First-principles data

At the ωB97M-V//ωB97X-D3(BJ) level, gaseous SnCl2(NMe2)2 (name: dichlorobis(dimethylamido)tin) shows a weight of Cl-centered 3p orbitals in the relaxed anion's excess-electron orbital of 26 %, a weight of Sn-centered 5s orbitals in the relaxed anion's excess-electron orbital of 26 %, a weight of Sn-centered 5p orbitals in the relaxed anion's excess-electron orbital of 23 %, a weight of N-centered 2p orbitals in the relaxed anion's excess-electron orbital of 16 % and an rms radius of the added electron's orbital at the anion equilibrium geometry of 2.3 Å. According to ωB97M-V/SMD//B3LYP-D4 with no outer waters, [Cu(C4H5NO4)(H2O)]⁻ in aqueous solution (distorted T-shaped, singlet, ligand bound by 1 amine N and 1 carboxyl O; ligand, in any protonation state: iminodiacetate) has an IAO net charge q(Cu) of 0.72 e, an intrinsic atomic orbital charge on the iminodiacetate ligand of -1.73 e, a q_IAO(H2O ligand) of 0.00 e and a highest IAO charge on any H atom of 0.426 e. According to ωB97M-V//ωB97X-D3(BJ), the gas-phase dissociation NbO2Br⁺ → NbOBr + O⁺ (remark: not checked against measurements) has a ΔE of dissociation at 0 K of 9.69 eV. According to RPBE ΔSCF on r2SCAN+rVV10 geometries, a Ge atom (in Ge2H5; bonded to 2 H and Ge, and to 3 Cu of the surface) of reacted Ge2H6 (split into Ge2H5 (on Cu) and H (on Cu)) on bare Cu(111) surface (coverage 1.14 per nm²) (remark: not checked against measurements; a 3p hole stands in for the 3d one; other products may be lower) has an EB(Ge 3d5/2) + Φ(adsorbate-free surface) − EB(Ge 3d5/2, Ge bonded to 3 H and Ge in Ge2H6 gas) of -2.32 eV. At the LDA level, a CuInP2S6-type monolayer of CuInP2S6 (relaxed from a polar start, dipole pointing up) (remark: not checked against measurements; another form is lower than the polar one) shows a valence band edge referenced to the upper vacuum level of -5.982 eV and a conduction band minimum relative to the top vacuum level of -4.233 eV. At the transition-state theory on HSE06-D3(BJ)//r2SCAN+rVV10 level, (dimethylamino)trimethylsilane adsorbed on a-Al2O3 slab with 7.2 surface OH per nm² (1.11 nm² cell) (remark: not checked against measurements; one patch of a glass that a learned potential made; the slab has a lower form) shows an Arrhenius activation energy of molecular desorption at 250 °C of 1.00 eV, a log10 of the rate constant for non-dissociative desorption in s⁻¹ at 150 °C of 8.2, a log10 of the rate constant for non-dissociative desorption in s⁻¹ at 250 °C of 10.5, a log10 of the rate constant for non-dissociative desorption in s⁻¹ at 350 °C of 12.0 and a log10 of the rate constant for non-dissociative desorption in s⁻¹ at 450 °C of 13.1. According to r2SCAN ΔSCF on r2SCAN+rVV10 geometries, an N atom (in C9H17HfN2; bonded to 2 C and Hf; accepting an H bond from O; one of 2 alike) of the adsorbed product of the step O-H* + HfCp(NMe2)3 → O-Hf(C5H5)(NMe2)2* + HNMe2 on OH-terminated α-cristobalite SiO2(101) bearing 4.9 single Si–OH groups per square nanometer (coverage 0.61 per nm²) (remark: not checked against measurements; the product may have lower forms) has a ΔEB(N 1s) relative to N bound to one Hf and 2 C in gaseous (C5H5)Hf[N(CH3)2]3 of 0.53 eV, an initial-state N 1s binding-energy shift vs. N bound to 2 C and Hf in gas-phase CpHf(NMe2)3 of 1.01 eV and a N 1s XPS shift, final-state part (ref. N bonded to 2 C and 1 Hf in HfCp(NMe2)3 gas) of -0.48 eV. At the transition-state theory on optB88-vdW//r2SCAN+rVV10 level, the reaction Hf(NMe2)4 → HfC8H24N4(H)* (in which the surface's O-H bond parts, with what it took from the surface in brackets; Hf(NMe2)4 = tetrakis(dimethylamido)hafnium) at a full inhibitor layer of ethanol (bound by EtOH + OH* → C2H5O* + H2O; 5.9 per nm²), less one molecule per cell, on a-HfO2 slab with 6.7 surface OH per nm² (1.19 nm² cell, gas at 10 Pa) (remark: not checked against measurements; one patch of a glass that a learned potential made; with estimated vibrations) shows a log10(k/s⁻¹) from the adsorbed state at 250 °C of 3.2. At the HSE level, a cobalt-for-zirconium substitution (Co(Zr)) in monoclinic zirconium dioxide (net spin 4 μB at charge -1 and 3 μB at charge -2) (remark: such values missed their lab check) shows a lattice relaxation energy in charge state -1, starting from the relaxed structure of charge state -2 of 0.95 eV, a SHR in charge state -1, from the geometry of charge state -2 of 19, an accepting-mode phonon energy ħΩ for charge state -1, along the -1/-2 configuration coordinate of 42 meV, a lattice relaxation energy in charge state -2, starting from the relaxed structure of charge state -1 of 1.02 eV, a SHR in charge state -2, from the geometry of charge state -1 of 22 and an accepting-mode phonon energy ħΩ for charge state -2, along the -1/-2 configuration coordinate of 40 meV. According to r2SCAN+rVV10, 2,2,6,6-tetramethyl-3,5-heptanedione (enol) adsorbed on bare Ru(0001) (coverage 0.63 per nm², intact) has a q_ads (Bader, net) of -0.77 e and a change in work function on adsorption (ΔΦ) of -1.05 eV. According to RPBE on rescaled r2SCAN geometries, a free-standing (001) nanofilm (thickness 0.84 nm) of nickel monosilicide (Pnma, orthorhombic) (12 atomic layers, both faces Si-terminated and cut 0.59 Å above the next Ni layer, with 5.9 Cl atoms/nm² adsorbed in an ordered layer on the top face) (remark: not checked against measurements) has an adsorption energy per Cl atom relative to ½ Cl2 (negative = bound, no ZPE) of -2.07 eV. At the PBEsol + Landauer transport level, the Al-terminated θ-CuAl2(110) / 4 atomic planes of rock-salt TiN(001) / Al-terminated θ-CuAl2(110) junction (listed from the bottom up, matched at 5:12:5 surface cells, strained by up to 2.8%, each crystal's close-packed rows turned from the last one's by 16° then 16°) (remark: the same calculation in r2SCAN missed its lab check on sharp joins of pure metals; an idealized interface; may not be converged; a lower structure may exist) shows an area-specific resistance of 3.00 fΩ m², an average reflection probability R of 73.4 % and a Landauer conductance per unit area of 0.2450 ×10¹⁵ S/m². According to HSE, P42/nmc Hf0.5Zr0.5O2 containing 3.12 cation% Si and non-compensating O vacancies on 3.12% of the O sublattice (stress-free, one quasi-random Zr16Hf15SiO62 cell) (remark: not checked against measurements; the tetragonal cell is distorted, and is tetragonal only on average) has an ε∞ (mean) of 4.90. According to HSE06 (relaxed in HSE06), V_O + 1H defect complex in low-density a-InGaZnO4, ρ = 4.75 g cm⁻³ (mean over sites) (remark: a learned potential made the glass; not checked against measurements) has a minimum barrier for a single hop converting M–H to hydroxyl, q = +1 of 1.23 eV and an Ea,min of a single metal-to-metal H hop, q = +1 of 1.57 eV. At the TASK on r2SCAN geometries level, hexagonal GaN (P63mc) in which Zn substitutes for 1.39% of the Ga (dopant concentration 6.1×10²⁰ cm⁻³) (periodic array of neutral dopants, at the undoped r2SCAN lattice, no spin-orbit coupling) (remark: not checked against measurements) shows a hole Fermi energy measured down from the top of the valence band of 0.075 eV and an EC − EF of 2.988 eV. According to RPBE, a single Rh adatom on bare RuAl(110) (unreacted with the surface) (remark: the same calculation in r2SCAN+rVV10 missed its lab check) has a binding energy relative to the free atom (positive = bound) of 4.33 eV. According to r2SCAN+rVV10, one Mg atom on freestanding single-layer graphene hosting a DV(555-777) defect (remark: not checked against measurements) has an out-of-plane migration barrier through the layer from the landing site of 5.70 eV. According to DD-r2SCAN, a chlorine-for-carbon substitution neighboring oxygen in an interstitial position (Cl(C)–O(i)) in 4H-silicon carbide (in its lowest form at each charge) (remark: not checked against measurements) has a charge-state transition level (+1/0) referenced to the VBM of 2.73 eV, a pressure coefficient of the energy separation from the VBM up to the (+1/0) level of 2 meV/GPa and a pressure coefficient of EC − ε(+1/0) of 1 meV/GPa. According to PBEsol + Landauer transport, the asymmetric 40.5° grain boundary (5 -14 3)/(-5 -13 6) (Σ23) in fcc Ag (remark: the same calculation in r2SCAN missed its lab check) has an area-specific resistance of 0.209 fΩ m², a mean reflection coefficient for electrons arriving from the (5 -14 3) grain of 15.6 %, a mean reflection coefficient for electrons arriving from the (-5 -13 6) grain of 15.2 % and a Landauer conductance per unit area of 0.7367 ×10¹⁵ S/m². At the r2SCAN ΔSCF level, a chlorine-for-arsenic substitution (Cl(As)) in gallium(III) arsenide (charge 0, atom: Cl with 4 Ga at 2.41 to 2.98 Å, part of the defect) (remark: such values missed their lab check, which had only other elements; one k-point can split like atoms by about 0.3 eV) shows a Cl 2p core-level shift with respect to Cl_As in the +2 charge state of -0.91 eV, an initial-state Cl 2p binding-energy shift with respect to the Cl_As defect with charge +2 of -1.08 eV and a final-state relaxation contribution to the Cl 2p BE shift (reference: Cl on the As sublattice at charge +2) of 0.17 eV. At the r²SCAN level, 3C-SiC (space group F-43m) doped with 1.5×10²¹ cm⁻³ In occupying 3.12% of the Si sites (periodic array of neutral dopants, at the undoped r2SCAN lattice, no spin-orbit coupling) (remark: not checked against measurements; its carriers are neither clearly free nor bound) shows a CBM shift upon doping, with host-core alignment of 0.113 eV, a CBM spectral weight of 96 %, a percentage contribution of indium to the conduction band minimum (CBM) of 3.2 % and a CBM spin splitting (minority − majority) of 0.006 eV. At the B3LYP-D4/C-PCM level, the second transition state in the aqueous cleavage of the Si-O bond of Si(CH3)3-OSi(OH)3 (a cluster model of a silylated oxide or low-k film) by HF (3 further explicit waters, etchant at 1 mol/L, associative path; at this point: Si-O breaks and 2 H transfers) shows a distance between the central Si and the leaving O of 1.927 Å and a magnitude of the imaginary vibrational frequency of 422 cm-1. According to transition-state theory on rev-vdW-DF2//r2SCAN+rVV10, the reaction [C5H7O2]* + Hf(NMe2)4 → NMe2* + [C5H7O2]Hf(NMe2)3* (Hf(NMe2)4 = tetrakis(dimethylamido)hafnium) at a full inhibitor layer of acetylacetone (enol) (bound by Hacac → C5H7O2* + H*; 2.6 per nm²) on bare TiSi2 (C54) (001) (1.57 nm² cell, gas at 10 Pa) (remark: not checked against measurements; from a constrained structure, not a true saddle; the slab has a lower form; with estimated vibrations) has a log10(k/s⁻¹) from the adsorbed state at 250 °C of -11.6. At the HSE level, B on Si's site with added H near the interface of amorphous SiO2 on amorphous InGaZnO4 (model 2) (3.0 Å into the amorphous SiO2 from interface 1) (remark: one site in one model; not checked against measurements) shows a hydrogen binding energy (positive when bound, relative to the free atom) for a charge-conserving reaction at q = +1 of 3.81 eV, a hydrogen binding energy (positive when bound, relative to the free atom) for a charge-conserving reaction at q = 0 of 5.43 eV and an E_bind of H (isolated-atom reference, positive = stable against loss of the atom), EF at the amorphous InGaZnO4 VBM of 4.84 eV. According to r2SCAN + T-matrix and Boltzmann transport, Bi on Al's site in wurtzite AlN (P63mc) (charge +2, no free-carrier scattering, 1e20 defects/cm³, averaged over directions) (remark: this method missed its lab check on dopants that give free carriers) has a lattice thermal conductivity at room temperature with defect scattering from the mass difference only of 118 W/m-K. At the rev-vdW-DF2 level, an ordered monolayer of the thiol C10H5F17S (R-SH → RS* + ½ H2, R = 1H,1H,2H,2H-perfluorodecyl) on bare W(110) (remark: not checked against measurements; a small difference, which magnifies errors) shows a reaction energy ΔEr per molecule inserted into the monolayer (from 2.36 to 2.83 molecules/nm², negative if downhill) of -2.7 eV and a reaction energy ΔEr per molecule inserted into the monolayer (from 2.83 to 3.54 molecules/nm², negative if downhill) of -2.9 eV. At the GGA-PBEsol level, wurtzite Al0.67Sc0.33N with Zn on 4.17% of the cation sites and Ti on 4.17% of the cation sites (stress-free, one quasi-random Al28Sc16Ti2Zn2N48 cell) shows a longitudinal bulk acoustic wave velocity along the c axis, open circuit of 8.08 km/s. At the RPBE level, H diffusion along the coincidence interface of Rh(111) with Al-terminated α-Al2O3(0001) (matched at 3:1 surface cells, rotated by 30°, Al2O3 strained by -2.2% and -2.2%) (remark: the same calculation in r2SCAN missed its lab check; an idealized interface; the cell's two interfaces act on each other across the thin layer) shows a relative energy of substitutional H, referenced to the most stable H state there of 0.49 eV and a relative stability of the H interstitial (energy above the lowest-energy H state there) of 0.00 eV. At the r2SCAN+rVV10 level, pyrrole adsorbed on Co(0001), with a full layer of H in fcc hollows (coverage 1.19 per nm², intact) shows a d_min(N_ads···Co_surf), nonbonded of 3.54 Å. At the PBEsol + transition-state theory with r2SCAN vibrations level, a single Al vacancy on Al3Nb(110) (D0_22 phase, Al termination) (ideal cut, lowest-energy termination) (remark: the same calculation in r2SCAN missed its lab check on pure metals' adatoms) shows a log₁₀(D∥ / cm² s⁻¹) of the defect at 300 °C, parallel to [-110] of -8.4, a log10 of the surface-layer thickness–diffusivity product for mass transport (δD, cm^3 s^-1), 100 °C, along [-110], at exact stoichiometry of -37.0, a log10 of the surface-layer thickness–diffusivity product for mass transport (δD, cm^3 s^-1), 300 °C, along [-110], at exact stoichiometry of -27.4 and a log10 of the surface-layer thickness–diffusivity product for mass transport (δD, cm^3 s^-1), 400 °C, along [-110], at exact stoichiometry of -24.7. At the B2GP-PLYP-D3(BJ)//ωB97X-D3(BJ) level, the formation of the TiF⁺/Cl⁻ ion pair in electron collisions with free TiFCl molecules (remark: not checked against measurements) shows a thermochemical threshold at 0 K of 8.38 eV. At the transition-state theory on r2SCAN+rVV10 level, the reaction O-H* + HfCl4 → O-HfCl3* + HCl at a full inhibitor layer of acetic acid (bound by AcOH + OH* → C2H3O2* + H2O; 3.9 per nm²), less one molecule per cell, on a-Ta2O5 slab with 4.7 surface OH per nm² (1.27 nm² cell, gas at 10 Pa) (remark: not checked against measurements; one patch of a glass that a learned potential made; the slab has a lower form; with estimated vibrations) shows a kB T² d ln k/dT for the reaction from the adsorbed state at 250 °C of 0.50 eV, a log10 of the pre-exponential factor for the reaction from the adsorbed state in s⁻¹ at 250 °C of 13.1, a log10(k/s⁻¹) from the adsorbed state at 250 °C of 8.3 and a log10 γ (γ = reaction probability per collision) at 250 °C of 0.0.